{"formula": "CaYMo2O8", "sg": "I-4", "case": "at 600 K", "xc": "r2SCAN+U", "lattice thermal conductivity (k_L) [W m⁻¹ K⁻¹]": 1.9, "k_L (no isotope scattering) [W m⁻¹ K⁻¹]": 1.9, "lattice thermal conductivity κ_L for 100 nm grains [W m⁻¹ K⁻¹]": 1.7, "phononic thermal diffusivity [mm²/s]": 0.63, "isochoric heat capacity Cv [MJ/(m³ K)]": 3.01, "heat-capacity-weighted mean anharmonic linewidth relative to frequency (%)": 6.4}
{"formula": "triclinic Cu₃Mo₂O₉", "sg": "P1̄", "case": "300 K", "xc": "DFT-r2SCAN", "κ_L along a [W m⁻¹ K⁻¹]": 1.5, "b-direction phonon thermal conductivity k_ph [W m⁻¹ K⁻¹]": 0.76, "lattice thermal conductivity along the c axis [W m⁻¹ K⁻¹]": 1.5}
{"formula": "alpha-NaVO3", "sg": "C2/c", "case": "at 300 K", "xc": "DFT-r2SCAN", "κ_L along a [W m⁻¹ K⁻¹]": 1.6, "b-direction phonon thermal conductivity k_ph [W m⁻¹ K⁻¹]": 1.2, "lattice thermal conductivity along the c axis [W m⁻¹ K⁻¹]": 3.6}
{"formula": "tetragonal Sc₂MoO₆", "sg": "P4₂/mnm", "case": "300 K", "xc": "DFT-r2SCAN", "κ_L along a [W m⁻¹ K⁻¹]": 5.0, "b-direction phonon thermal conductivity k_ph [W m⁻¹ K⁻¹]": 5.0, "lattice thermal conductivity along the c axis [W m⁻¹ K⁻¹]": 5.3}
{"formula": "monoclinic SiO₂ (silicon(IV) oxide)", "sg": "P2₁/c", "case": "300 K", "xc": "DFT-r2SCAN", "lattice thermal conductivity (k_L) [W m⁻¹ K⁻¹]": 4.8, "k_L (no isotope scattering) [W m⁻¹ K⁻¹]": 4.8, "lattice thermal conductivity κ_L for 100 nm grains [W m⁻¹ K⁻¹]": 4.6, "phononic thermal diffusivity [mm²/s]": 2.8, "heat-capacity-weighted mean anharmonic linewidth relative to frequency (%)": 3.1, "experiment": "SiO2 (amorphous, vitreous silica): thermal conductivity = 1.38 W/(m K) (298 K)"}
{"formula": "orthorhombic RaPbSi₂O₆", "sg": "Cmcm", "case": "300 K", "xc": "DFT-r2SCAN", "lattice thermal conductivity (k_L) [W m⁻¹ K⁻¹]": 1.8, "k_L (no isotope scattering) [W m⁻¹ K⁻¹]": 1.8, "lattice thermal conductivity κ_L for 100 nm grains [W m⁻¹ K⁻¹]": 1.5, "phononic thermal diffusivity [mm²/s]": 0.98, "heat-capacity-weighted mean anharmonic linewidth relative to frequency (%)": 4.6}
{"formula": "cubic Ba₄MnSb₃O₁₂", "sg": "Im3̄m", "case": "300 K", "xc": "r2SCAN+U", "remark": "metallic, and in good metals electrons carry most of the heat; the lattice part leaves out scattering by electrons, so may be too high", "lattice thermal conductivity (k_L) [W m⁻¹ K⁻¹]": 3.7, "lattice thermal conductivity κ_L for 100 nm grains [W m⁻¹ K⁻¹]": 2.8, "phononic thermal diffusivity [mm²/s]": 1.5}
{"formula": "monoclinic La₂(CN₂)₃", "sg": "C2/m", "case": "300 K", "xc": "DFT-r2SCAN", "lattice thermal conductivity (k_L) [W m⁻¹ K⁻¹]": 6.0, "k_L (no isotope scattering) [W m⁻¹ K⁻¹]": 6.0, "lattice thermal conductivity κ_L for 100 nm grains [W m⁻¹ K⁻¹]": 4.3, "phononic thermal diffusivity [mm²/s]": 3.2, "heat-capacity-weighted mean anharmonic linewidth relative to frequency (%)": 1.8}
{"formula": "orthorhombic LiAlB₁₄", "sg": "Imma", "case": "600 K", "xc": "DFT-r2SCAN", "lattice thermal conductivity (k_L) [W m⁻¹ K⁻¹]": 3.4, "k_L (no isotope scattering) [W m⁻¹ K⁻¹]": 3.6, "lattice thermal conductivity κ_L for 100 nm grains [W m⁻¹ K⁻¹]": 3.3, "phononic thermal diffusivity [mm²/s]": 0.77, "heat-capacity-weighted mean anharmonic linewidth relative to frequency (%)": 7.2}
{"formula": "garnet-type Ca₃Rh₂Ge₃O₁₂", "case": "600 K", "xc": "DFT-r2SCAN", "lattice thermal conductivity (k_L) [W m⁻¹ K⁻¹]": 4.6, "k_L (no isotope scattering) [W m⁻¹ K⁻¹]": 4.6, "lattice thermal conductivity κ_L for 100 nm grains [W m⁻¹ K⁻¹]": 3.6, "phononic thermal diffusivity [mm²/s]": 1.4, "isochoric heat capacity Cv [MJ/(m³ K)]": 3.22, "heat-capacity-weighted mean anharmonic linewidth relative to frequency (%)": 2.4}
{"formula": "eitelite Na₂Mg(CO₃)₂", "case": "300 K", "xc": "DFT-r2SCAN", "lattice thermal conductivity (k_L) [W m⁻¹ K⁻¹]": 3.7, "k_L (no isotope scattering) [W m⁻¹ K⁻¹]": 3.7, "lattice thermal conductivity κ_L for 100 nm grains [W m⁻¹ K⁻¹]": 3.2, "phononic thermal diffusivity [mm²/s]": 1.4, "heat-capacity-weighted mean anharmonic linewidth relative to frequency (%)": 3.1}
{"formula": "junitoite (CaZn₂Si₂O₇·H₂O)", "case": "300 K", "xc": "DFT-r2SCAN", "κ_L along a [W m⁻¹ K⁻¹]": 3.1, "b-direction phonon thermal conductivity k_ph [W m⁻¹ K⁻¹]": 4.4, "lattice thermal conductivity along the c axis [W m⁻¹ K⁻¹]": 4.6}